Computed values

| crystal | symmetry | case | method | aluminum-27 nuclear quadrupole coupling eQV_zz/h [MHz] | ∫(ρ↑ − ρ↓) dV over the atom's Voronoi cell [electrons] |
|---|---|---|---|---|---|
| wurtzite aluminium nitride | P6_3mc | vanadium atom occupying an Al lattice site, charge 0, spin 1, about C3v symmetry, nucleus: Al with 4 N at 1.88 to 1.90 Å, 3.13 Å from the atom with the most spin, mean of 6 alike | DD-PBE0 on HSE06 geometries | 1.75 | 0.005 |